formula	space group	system	theory	remark	result
ZnF2(110) with a single ZnF2 unit added	-	ligand transfer F* + HCl → Cl* + HF, which hands Cl to the added Zn atom (originally bonded to 5 F), 1.65 nm² cell	rev-vdW-DF2//r2SCAN+rVV10	not checked against measurements; the product has a lower form	reaction energy (from the separated reactants to the separated products) -0.21 eV; desorption energy of the gaseous product 0.67 eV
a-In–Ga–Zn–O with cation ratio In:Ga:Zn = 5:1:3	-	O atom (bonded to 3 In and 1 Zn; to 2 In and 1 Zn without the defect; 2.75 Å from the defect) at an O vacancy with one H 3.7 Å away (charge +1; as H on metal; the missing O was bonded to 3 In and 1 Zn; the metals nearest to the vacant site are Zn at 1.6 Å, In at 2.1 Å, In at 2.6 Å, Zn at 3.0 Å and In at 3.0 Å)	HSE06 on r2SCAN geometries	such values missed their lab check; a learned potential made the glass	quadrupole coupling C_Q of ¹⁷O -2.41 MHz
aqueous oxidation of the Si-H bond of Si(CH3)3-H (a cluster model of hydrogen-rich SiC or SiCO) by HO2⁻	-	3 further explicit waters, etchant at 1 mol/L, multistep oxidation	ωB97M-V/C-PCM//B3LYP-D4	this method missed its lab check	Gibbs energy barrier at 25 °C (largest rise from the reactants or any minimum reached first) 104.6 kJ/mol; log10 of the Eyring rate per bond in s⁻¹ (25 °C, 1 mol/L of etchant) -5.5
atomic O adsorbed on the Al/Cu-terminated (001) surface of η2-CuAl (axis setting b < c < a)	-	1.23 nm² cell	rev-vdW-DF2	the surface itself rearranges; lies above a mixture of thinner and denser layers in rev-vdW-DF2	work function (4.1 per nm²) 4.59 eV; mean Bader charge per adsorbate (4.1 per nm²) -1.64 e
interstitial O near the interface of amorphous Al2O3 on amorphous SiO2	-	0.9 Å into the amorphous Al2O3 from interface 2, bonded to 4 Al at charge +2, bonded to 4 Al at charge -2	HSE06 hybrid DFT	one site in one model; the defect moves or rebonds away from this site	net spin moment (charge state 0) 0.00 μB; length of the O atom's shortest bond, to Al (charge state 0) 1.725 Å; intrinsic atomic orbital (IAO) charge of the O atom (charge state 0) -0.91 e
amorphous Ga-Zn-O with Ga:Zn = 5:1	-	O atom (bonded to 4 Ga; 3.01 Å from the defect) at an O vacancy (charge 0; the missing O was bonded to 3 Ga; nearest metals Ga at 1.6 Å, Ga at 1.7 Å, Ga at 2.1 Å, Zn at 2.8 Å and Ga at 3.0 Å)	r2SCAN meta-GGA	such values missed their lab check; a learned potential made the glass	quadrupole coupling C_Q of ¹⁷O -1.91 MHz; field-gradient asymmetry η 0.59
α-cristobalite SiO2(101) with a single-silanol density of 4.9 nm⁻²	-	reaction O-AlMe2* + Me2NNH2 → O-AlMe(NHNMe2)* + CH4 (co-reactant's ligand exchange; following O-H* + AlMe3 → O-AlMe2* + CH4; the grafted Al is bonded to one O and one OH of the surface), 1.63 nm² cell	HSE06-D3(BJ)//r2SCAN+rVV10 with a ωB97M-V cluster correction	not checked against measurements; includes a rearrangement of the surface	adsorption energy before reaction (negative if bound) -1.14 eV
NbF5(ads) on NbSi2(10-12) with Si termination and a precoverage of 13.7 Si/nm²	-	1.53 nm² cell	rev-vdW-DF2	a ligand has nearly left the adsorbed molecule; the layer has a lower arrangement that the search missed	net Bader charge on the adsorbate -0.66 e; work function change on adsorption 0.27 eV; highest harmonic wavenumber of the adsorbate 694 cm-1
interstitial Ti defect in the near-interface region of model 2 of the SiO2/Si(001) stack	-	1.0 Å into the Si from interface 1, bonded to 3 O + 1 Si at charge +2, bonded to 3 O + 1 Si at charge -1	HSE06 hybrid DFT	one site in one model; a metastable level	transition level above valence band of Si (+1/0) 0.94 eV; transition level below conduction band of Si (+1/0) 0.19 eV; transition level above valence band of amorphous SiO2 (+1/0) 4.70 eV; transition level below conduction band of amorphous SiO2 (+1/0) 2.77 eV; transition level above valence band of Si (0/-1) 0.74 eV; transition level below conduction band of Si (0/-1) 0.39 eV
cubic Y2O3	Ia-3, #206	Ca_Y–Si_Y complex, charge 0, on the Y site with 6 O at 2.25 to 2.33 Å, atom: Si with 4 O at 1.67 to 1.69 Å, part of the defect	PBEsol ΔSCF on r2SCAN geometries	such values missed their lab check; the frozen core may make Si's shifts 10 to 20% too large	core-level Si 2p binding-energy shift (relative to Si on Y's site at charge +1) -0.28 eV
Pt(111)/wz-Al0.67Sc0.33N(0001)/Pt(111) heterostructure under short-circuit conditions	-	8 cation planes thick, ordered alloy with zigzag chains of the rarer cation, fcc Pt strained to fit the film, abrupt single-domain model, with Mo in place of the metal of the electrode's first plane at its top interface, polarized toward the top interface	PBEsol on r2SCAN+rVV10 geometries	the same calculation in HSE06 missed its lab check; an electrode reconstructed	electron barrier (interface that the polarization points away from) 1.50 eV; electron barrier (interface that the polarization points toward) 1.21 eV; hole barrier (interface that the polarization points away from) 1.25 eV; hole barrier (interface that the polarization points toward) 1.54 eV
amorphous Ga-Zn-O with Ga:Zn = 1:5	-	Zn atom (bonded to 5 O; to 4 O without the defect; 3.62 Å from the defect) at an O vacancy with one H 2.8 Å away (charge -1; as H on metal; the missing O was bonded to 1 Ga and 2 Zn; the metals nearest to the vacant site are Zn at 1.5 Å, Ga at 1.6 Å, Zn at 1.9 Å, Zn at 3.2 Å and Zn at 3.5 Å)	r2SCAN meta-GGA	such values missed their lab check; a learned potential made the glass; metals trap two of the electrons, and in HSE06 such forms are almost never as stable as charge +1; the sign means little, as η is near 1	quadrupole coupling C_Q of ⁶⁷Zn 19.1 MHz; field-gradient asymmetry η 0.93
near-interface V_O, amorphous HfO2 on 1L WS2	-	3.2 Å into the amorphous HfO2 from interface 1, total charge 0, reaction: among the atoms of the O vacancy + H2, a step that breaks Hf-H and forms Hf-H	RPBE	one path at one site in one model; not checked against measurements	energy of the final state relative to the neutral site alone and H2 in the gas -1.17 eV
NiSi	Pnma	interstitial Br, most stable site, Br takes a site of Si and pushes that atom out, Br next to 6 Ni and 3 Si, one Si atom moved from its own site to a site of Ni, host Ni displaced off the lattice sites, Br taken from HBr with release of H2	r2SCAN meta-GGA	not checked against measurements; the small cell strains the interstitial, raising its energy	solution energy (without zero-point energy) 6.03 eV; solution energy (with zero-point energy) 6.03 eV
amorphous In-Zn oxide (In:Zn = 2:1)	-	O atom (bonded to 1 In and 3 Zn at 1.96 to 2.08 Å), defect-free, quenched sample 8	r2SCAN with semicore states	such values missed their lab check; a learned potential made the glass	quadrupole coupling C_Q of ¹⁷O -1.75 MHz
bare (0001) surface of α-Al2O3	-	band of the antisymmetric Si-C stretch of CH3 bonded to Si (mixed with the rock of CH3 bonded to Si; the lower in wavenumber of 2 such; one mode per cell) at the reacting site after the step SiMe2(NMe2)2 → SiMe2(NMe2)* + NMe2*, 1.4 nm² cell	r2SCAN+rVV10	other bonds also changed, which the equation doesn't show; the product may have lower forms	mean length of the stretching bonds 1.852 Å; Cartesian force constant between the bond's two atoms (along the bond) 15.4 eV/Å²; share of the named motion in the band 46 %
Ni2Si	Pnma, #62	Ru_i diffusion, axes b < a < c	optB86b-vdW on r2SCAN geometries	not checked against measurements	migration barrier (along [010]) 1.78 eV; solution energy at the highest saddle (against bulk Ru) 4.75 eV
Ge dangling bond backed by two Si and one Ge near the interface of SiO2 on relaxed Si0.5Ge0.5(001)	-	0.5 Å into the Si0.5Ge0.5 from interface 2, total charge 0, reaction: Ge• + NH3 → Ge-NH2 + H	HSE06 hybrid DFT	one path at one site in one model; the bonds that change differ from those named; the released atom ends up bonded, not free; not checked against measurements	reverse barrier 0.44 eV
SiO2 on Si0.75Ge0.25(110) strained to Si	-	added P atom (bonded to 3 O at 1.59 to 1.64 Å; 4.3 Å into the amorphous SiO2 from the interface) at a Si dangling bond (backed by three O) with P in place of the Si (charge 0; 4.3 Å into the amorphous SiO2 from the interface) in a stack	r2SCAN ΔSCF on HSE06 geometries	atoms' shifts narrowly missed their lab check; one small model of the interface	core-level P 2p3/2 binding energy (from the valence band maximum of Si0.75Ge0.25, calibrated to one measured line) 133.11 eV
beta-Ga2O3	-	Ca_Ga–Fe_Ga complex, in its lowest form at each charge	r2SCAN meta-GGA	not checked against measurements	transition level above valence band (0/-1) 1.11 eV; pressure coefficient of the transition level's height above the valence band (0/-1) 22 meV/GPa; pressure coefficient of the transition level's depth below the conduction band (0/-1) 23 meV/GPa
2H-MoS2	P63/mmc	Re on Mo's site, 2H polytype, at the measured lattice, charge +1, atom: S with 1 Re at 2.38 Å and 2 Mo at 2.40 Å, 2.4 Å from the defect	r2SCAN meta-GGA	-	Bader charge of S (ground state) -0.55 e; change in the Bader charge of S (from the perfect crystal) 0.07 e
a-Al2O3/a-InGaZnO4 stack	-	O atom (bonded to 3 In at 2.06 to 2.19 Å and 1 Zn at 2.13 Å; 3.3 Å from the defect's centre; 5.1 Å into the amorphous InGaZnO4 from the interface) at an O vacancy with added N (charge -1; 2.5 Å into the amorphous InGaZnO4 from the interface) in a stack	HSE06 ΔSCF	atoms' shifts narrowly missed their lab check; one small model of the interface; includes a wider rearrangement of the stack	core-level O 1s binding-energy shift (relative to the same atom without the defect) 0.04 eV
a single Al adatom on Cu(100) under 3% of biaxial compression	-	-	RPBE	the same calculation in r2SCAN+rVV10 missed its lab check on metal adatoms	adsorption energy from the free atom (negative if bound) -2.969 eV
unmodified AlN (10-10) surface	-	ordered monolayer of the phosphonic acid C6H7O3P (R-PO(OH)2 → RPO3H* + H*, R = phenyl, H* on a surface anion), 3.24 molecules per nm², 1 per cell	rev-vdW-DF2	not checked against measurements; protons moved, so the layer isn't quite the equation's product	reaction energy per molecule (from the uncoated surface and the gas, negative if favourable) -6.78 eV; reaction energy per area (from the uncoated surface and the gas, negative if favourable) -22.0 eV/nm²